Formula; Symmetry; System; Functional; Remark; e²qQ/h for ¹⁷O [MHz]; ∫(ρ↑ − ρ↓) dV over the atom's Voronoi cell [electrons]
alpha-quartz silicon(IV) oxide; P3221; pair made of an O monovacancy and Si-site Hf (VO–HfSi), charge +1, spin 1/2, about C1 symmetry, nucleus: O with 2 Si at 1.60 to 1.62 Å, 3.84 Å from the atom with the most spin; r2SCAN on HSE06 geometries; this charge is never the stable one; -5.12; 0.004